Simulation summary

rhombohedral MgZn₃S₂Te₂ (R3m) was studied in PET-OMAD-S (machine-learned potential) (remark: without LO-TO splitting), where its top zone-centre optical mode equals 328 cm-1.